Simulation summary

## monoclinic LiAl$_{5}$Sb$_{4}$Te$_{2}$(001) surface [C2, monoclinic]
r2SCAN+rVV10 results
VBM depth below vacuum: 4.43 eV

## cubic Ta$_{24}$Os$_{5}$Ir$_{3}$ [Im$\bar{3}$, cubic]
PBEsol results
D$_{calc}$: 18.24 g/cm³
formation energy with respect to competing phases: 0 meV/atom
N(E$_{F}$): 0.57 per eV per atom

## rhombohedral KCa$_{4}$P$_{2}$I$_{3}$ [R$\bar{3}$m, rhombohedral]
r2SCAN results
D$_{calc}$: 3.35 g/cm³
formation energy with respect to competing phases: 22 meV/atom
E$_{coh}$ per atom: 3.61 eV per atom

## orthorhombic dimanganese phosphide(210) surface [Pnma, orthorhombic]
RPBE results
remark: on (210), next to Mn
dissociative adsorption barrier of gas-phase N$_{2}$ (RPBE): 1.12 eV
activation barrier E$_{a}$ for N$_{2}$(ads) dissociation calculated with the RPBE functional: 1.70 eV
transition-state energy E$_{TS}$ for dissociative adsorption of N$_{2}$ with the RPBE functional: 1.12 eV
dissociative chemisorption energy of N$_{2}$ with fragments on neighbouring sites at the RPBE level: 0.42 eV